Computed values

r2SCAN + spin-orbit coupling gives C16H11F3O (P-1) a valence-band spin-splitting energy of 0.00 meV, a VB spin-splitting coefficient α of 0.00 eV Å, a conduction-band spin splitting Δc of 0.00 meV and a spin-splitting coefficient αCB of 0.00 eV Å.

r2SCAN + spin-orbit coupling gives InPO4 (Pnma) a valence-band spin-splitting energy of 0.00 meV, a VB spin-splitting coefficient α of 0.00 eV Å, a conduction-band spin splitting Δc of 0.00 meV and a spin-splitting coefficient αCB of 0.00 eV Å.

r2SCAN + spin-orbit coupling gives K2Ca2WO6 (C2/m) a valence-band spin-splitting energy of 0.00 meV, a VB spin-splitting coefficient α of 0.00 eV Å, a conduction-band spin splitting Δc of 0.00 meV and a spin-splitting coefficient αCB of 0.00 eV Å.

r2SCAN + spin-orbit coupling predicts that Bi2Ni4Zr3Sb2 (I-42m) has a valence-band spin-splitting energy of 7 meV, a VB spin-splitting coefficient α of 0.12 eV Å and a conduction-band spin splitting Δc of 0.00 meV.